Computed values

Task: estimate the r²SCAN+D3(BJ)-ATM result for C$_{12}$H$_{12}$Br$_4$CuN$_2$ (space group P-1, #2) (remark: doubtful: it includes the strain energy of another functional's geometry).
Answer: formation energy -0.2 eV per atom

Task: estimate the PBEsol result for Mo$_3$Rh$_4$Co (space group Cmm2, #35).
Answer: formation energy -0.1 eV per atom

Q: What does r2SCAN give for Mg$_5$ZnS$_2$Te$_4$ (space group Cm, #8)?
A: The formation energy is -1.1 eV per atom.

Q: What does HSE06 give for potassium hexabromotitanate (K$_2$TiBr$_6$) (space group I4/m, #87)?
A: The formation energy is -1.7 eV per atom.
Measurements on K2TiBr6 (phase not stated) find a formation enthalpy of -1493 kJ/mol.

Task: estimate the PBEsol result for SbGaCl6 (space group R-3).
Answer: formation energy -1.0 eV per atom

Q: What does RPA@PBEsol give for Ir$_4$N (space group Pm-3m, #221) (remark: doubtful: it includes the strain energy of another functional's geometry)?
A: The formation energy is 0.9 eV per atom.

Q: What does MS1 give for Li$_4$Sc$_3$InTe$_8$ (space group C2/m, #12) (remark: doubtful: it includes the strain energy of another functional's geometry)?
A: The formation energy is -1.1 eV per atom.

Q: What does RPA@r²SCAN give for vanadium digermanide (VGe$_2$) (space group I4/mmm, #139)?
A: The formation energy is -0.1 eV per atom.

Task: estimate the RPA@r²SCAN result for AuCu2Al3 (space group P4/mmm).
Answer: formation energy -0.2 eV per atom

Task: estimate the PBEsol result for Y$_2$ScNbO$_7$ (space group Cmcm, #63).
Answer: formation energy -3.3 eV per atom

Q: What does HSE06 give for CuGaCl$_4$ (space group I-4, #82)?
A: The formation energy is -1.1 eV per atom.

Task: estimate the LDA result for Mg$_2$Ni$_2$Al (space group Immm, #71) (remark: doubtful: it includes the strain energy of another functional's geometry).
Answer: formation energy -0.3 eV per atom

Q: What does PBEsol give for Ba$_3$Zn$_4$Ge$_2$ (space group C2/m, #12)?
A: The formation energy is -0.4 eV per atom.

Q: What does HSE06 give for BaSeBr (space group Immm, #71)?
A: The formation energy is -2.0 eV per atom.

Q: What does HSE06 give for CuIn2Bi (space group R3m) (remark: doubtful: it includes the strain energy of another functional's geometry)?
A: The formation energy is 0.1 eV per atom.

Task: estimate the mBEEF result for Pb$_3$Hg$_2$Se$_5$ (space group R-3m, #166) (remark: doubtful: it includes the strain energy of another functional's geometry).
Answer: formation energy -0.3 eV per atom